K3Au3As2 (R-3m), neutral K-on-Au antisite, 32-atom cell, from the pure elements
functional: MS0
remark: doubtful: it includes the strain energy of another functional's geometry
formation energy: 1.26 eV

HfTiCu (P4/nmm)
functional: PBEsol+SOC
electronic density of states near the Fermi level (within about 0.2 eV): 0.612 states/eV per atom

hexagonal delafossite ScCuO₂, Nb on the Cu site, 1 of 8 replaced
functional: DFT (r2SCAN)
substitution energy E_sub: 1.62 eV

Ir₅Pt(100) slab (Cmmm), 7.7 Å thick layer
functional: HSEsol
remark: doubtful: it includes the strain energy of another functional's geometry
specific surface energy: 3.48 J m-2

PtPdSi (Pm), As on the Si site (site 3 of 3), 1 of 12 replaced
functional: r2SCAN+D3(BJ)
electronic density of states near the Fermi level (within about 0.4 eV): 0.176 states/eV per atom

TiTaRuCo (Pmmm), Mn substituting for Ta, 1 in 8
functional: hybrid DFT (HSE06)
electronic density of states near the Fermi level (within about 0.4 eV): 0.304 states/eV per atom
spin polarization ratio near the Fermi energy: 49.32 %
total spin moment per cell: 17.11 μB
largest atomic spin magnetic moment: 4.127 μB

Hf₄C₂AsSe(11-20) slab (P-6m2), 5.1 Å thick layer
functional: DFT (PBEsol)
electronic density of states near the Fermi level (within about 0.2 eV): 0.599 states/eV per atom

SrMg₂Pt (R3m)
functional: DFT (PBEsol)
Debye temperature ΘD from the average sound velocity: 195.7 K